We ran r2SCAN on Hf5N4 in I4/m, tetragonal and found that its K_0 is 241 GPa.

When the cubic Y2Ti2O7 (110)/pyrochlore Ca2Nb2O7 (110) interface is calculated with r2SCAN+rVV10, the interface separation energy is 2.84 J/m², the smallest cross-interface atomic separation is 1.92 angstrom and the interface dipole barrier is -0.414 eV.

When Cmcm Ta3N5(023) on Cmcm MgTi2O5(023) is calculated with r2SCAN+rVV10 with HSE06 band edges, the valence band lineup (Ta3N5 measured from MgTi2O5) is 1.98 eV and the conduction band lineup (Ta3N5 measured from MgTi2O5) is -0.231 eV.

We ran r2SCAN+rVV10 on Pnnm CuSe2(101) on Pnma YCuS2(100) and found that its smallest cross-interface atomic separation is 2.89 angstrom and its interface dipole barrier is -0.310 eV.

We ran r2SCAN+rVV10 on the tetragonal Ta2Si (211)/fcc Cu (100) interface, fit 4 and found that its interface separation energy is 3.91 J/m², its smallest cross-interface atomic separation is 2.27 angstrom and its contact potential difference is -0.227 eV.

We ran r2SCAN+rVV10 with HSE06 band edges on the tetragonal Ta5Ge3 (101)/orthorhombic Ag2O3 (010) interface (remark: this method failed a lab check: a barrier's change between two metals on one substrate) and found that its n-type SBH is 0.255 eV and its p-type SBH is 1.45 eV.

When the fcc Ag (111)/tetragonal ZnCN2 (110) interface is calculated with r2SCAN+rVV10 with HSE06 band edges (remark: this method failed a lab check: a barrier's change between two metals on one substrate), the n-type SBH is 2.82 eV and the p-type SBH is 2.10 eV.

When MoNb on amorphous ZrO2 is calculated with r2SCAN with HSE06 band edges (remark: a learned potential made the glass; doubtful), the p-type SBH is 3.98 eV.

We ran r2SCAN+rVV10 with HSE06 band edges on the Li2SiO3 (100)–Sb (0001) interface and found that its n-type SBH is 4.33 eV.

We ran r2SCAN+rVV10 with HSE06 band edges on the fcc Al (100)/tetragonal AgGaS2 (110) interface, fit 4 (remark: this method failed a lab check: a barrier's change between two metals on one substrate) and found that its n-type SBH is 0.561 eV and its p-type SBH is 1.71 eV.

We ran r2SCAN+rVV10 with HSE06 band edges on a bilayer with BiClTe on top of MoSe2 and found that its conduction band lineup (BiClTe measured from MoSe2) is -0.601 eV.

When R-3m RbErO2(10-14) on R3m GeTe(11-20) is calculated with r2SCAN+rVV10, the interface separation energy is 0.627 J/m², the smallest cross-interface atomic separation is 1.80 angstrom and the interface dipole barrier is -2.23 eV.

When Au on InGaAs2(110) is calculated with r2SCAN, the interfacial energy is 0.584 J/m².

When C2/m TaSb2(20-1) on P4/nmm PbClF(001) is calculated with r2SCAN+rVV10 (remark: this method failed a lab check: work of separation), the interface separation energy is 0.260 J/m².

When the rock-salt NdTe (100)/fcc Cu (111) interface, fit 2 is calculated with r2SCAN+rVV10, the interface separation energy is 1.67 J/m², the smallest cross-interface atomic separation is 2.69 angstrom and the contact potential difference is -1.91 eV.

We ran r2SCAN on RbOs2O6 β-pyrochlore and found that its maximum local magnetic moment is 0.66 μB, its J_s is 0.00 T, its magnitude of the spin polarization at the Fermi level is 0.00 % and its energetic preference for ferromagnetism over the lowest-lying alternative ordering is -63 meV per magnetic atom.